DFT results

PET-OMat-S (machine-learned potential) gives GaSb3Se3Te3 (Cm) (remark: doubtful: it includes the strain energy of another functional's geometry) an enthalpy of formation of -0.19 eV atom⁻¹. r2SCAN predicts that CuFeMn2O6 (R3, no. 146) (remark: doubtful: it includes the strain energy of another functional's geometry) has an enthalpy of formation of -1.70 eV atom⁻¹. PBE predicts that Li2VGaO4 (P2/m, no. 10) has an enthalpy of formation of -2.08 eV atom⁻¹. MACE-MPA-0 (machine-learned potential) gives Al6P5As (Cm, no. 8) an enthalpy of formation of -0.31 eV atom⁻¹.